## cubic BaSnO3 [Pm-3m], Co substituting for Sn, 1 in 8
WC results
total magnetization of the cell: 5 μB
highest spin magnetic moment among all atomic sites: 3.008 μB

## Ruddlesden–Popper Ti2Sr3O7, Mn(Ti), site fraction 1/8
r2SCAN results
total magnetization of the cell: 3 μB
highest spin magnetic moment among all atomic sites: 2.593 μB

## Na2KCsTe2 [P4mm], neutral V(Cs), 24-atom supercell
DD-PBE0 results
remark: doubtful
total magnetization of the cell: 0.500 μB
highest spin magnetic moment among all atomic sites: 0.069 μB

## MgV4O10 [P-1], neutral V vacancy (4-fold site), 30-atom cell
r2SCAN results
total magnetization of the cell: 1 μB
highest spin magnetic moment among all atomic sites: 0.664 μB

## CsH2N [P1], C(N), site fraction 1/8
PBEsol results
total magnetization of the cell: 1 μB
highest spin magnetic moment among all atomic sites: 0.202 μB

## alpha-Ge3N4, Na(Ge) (site 2 of 2), site fraction 1/12
PBEsol results
total magnetization of the cell: 3 μB
highest spin magnetic moment among all atomic sites: 0.477 μB

## MgLiCl2Br [P21/m], neutral V(Li), 30-atom supercell
SCAN+rVV10 results
total magnetization of the cell: 0.999 μB
highest spin magnetic moment among all atomic sites: 0.221 μB

## IrCa4O6 [R-3c], Cr(Ir), site fraction 1/4
LDA results
remark: doubtful: the moment doesn't fit the electron count, so bands are partly filled on this k-mesh
total magnetization of the cell: 5.342 μB
highest spin magnetic moment among all atomic sites: 2.141 μB

## K4CdCl6 [R-3c], neutral Li interstitial, 44-atom cell
PBEsol results
remark: doubtful: the moment doesn't fit the electron count, so bands are partly filled on this k-mesh
total magnetization of the cell: 0.750 μB
highest spin magnetic moment among all atomic sites: 0.124 μB

## Zn5Cd3S4Te4 [P3m1], Sb(Te) (site 4 of 4), site fraction 1/12
r2SCAN results
remark: doubtful: the moment doesn't fit the electron count, so bands are partly filled on this k-mesh
total magnetization of the cell: 0.553 μB
highest spin magnetic moment among all atomic sites: 0.104 μB

## CsGeO6I [P312], neutral F(i), 27-atom supercell
TASK results
total magnetization of the cell: 1 μB
highest spin magnetic moment among all atomic sites: 0.523 μB

## B8N3P4As [Pmm2], Ge substituting for B (site 1 of 6), 1 in 32
SCAN+rVV10 results
total magnetization of the cell: 1 μB
highest spin magnetic moment among all atomic sites: 0.259 μB

## Be3Zn4Te7 [R3m], neutral Be vacancy (site 2 of 3), 42-atom cell
PBEsol results
remark: doubtful
total magnetization of the cell: 0.405 μB
highest spin magnetic moment among all atomic sites: 0.046 μB

## KCl3 [P-1], S(Cl) (4-fold site), site fraction 1/24
r2SCAN+D3(BJ)-ATM results
total magnetization of the cell: 1 μB
highest spin magnetic moment among all atomic sites: 0.447 μB

## Sn6SiO8 [I-4m2], Na(Sn), site fraction 1/12
r2SCAN results
remark: doubtful: the moment doesn't fit the electron count, so bands are partly filled on this k-mesh
total magnetization of the cell: 0.776 μB
highest spin magnetic moment among all atomic sites: 0.065 μB

## FeVMg6O8 [P4/mmm], neutral Vac(O) (next to 2 Fe and 4 Mg), 32-atom supercell
HSE06 results
total magnetization of the cell: 13.99 μB
highest spin magnetic moment among all atomic sites: 3.658 μB

## NbLaO4 [P2/c], neutral Cu(i), 24-atom supercell
PBEsol results
remark: doubtful: the run may have ended in a false, metastable or unconverged electronic or spin state
total magnetization of the cell: 0.000 μB
highest spin magnetic moment among all atomic sites: 0.000 μB

## Al3Sc5N8 [P4mm], neutral V(Sc) (site 3 of 4), 32-atom supercell
PBEsol results
remark: doubtful
total magnetization of the cell: 0.111 μB
highest spin magnetic moment among all atomic sites: 0.069 μB

## GeBi2Te4 [R-3m], Mo(Ge), site fraction 1/4
r2SCAN+rVV10 results
total magnetization of the cell: 3.999 μB
highest spin magnetic moment among all atomic sites: 2.697 μB

## AuSr2Sb [Fm-3m], neutral V(Au), 32-atom supercell
r2SCAN results
remark: doubtful
total magnetization of the cell: 0.926 μB

## AcIrH6 [R-3m], Zr substituting for Ac, 1 in 4
r2SCAN results
total magnetization of the cell: 1 μB
highest spin magnetic moment among all atomic sites: 0.736 μB

## Zr2TiCr2N5 [R3m], neutral V(Cr) (site 1 of 2), 40-atom supercell
HSE06 results
remark: not the ground state; doubtful: the k-mesh, or the interpolation on it, may be too coarse
total magnetization of the cell: 14 μB

## LiScNiSi [F-43m], neutral Li-on-Si antisite, 32-atom cell
r2SCAN results
total magnetization of the cell: 1.074 μB
highest spin magnetic moment among all atomic sites: 0.098 μB

## Tl2PdBr4 [P4/mmm], neutral Tl-on-Pd antisite, 28-atom cell
r2SCAN+rVV10 results
total magnetization of the cell: 0.999 μB
highest spin magnetic moment among all atomic sites: 0.203 μB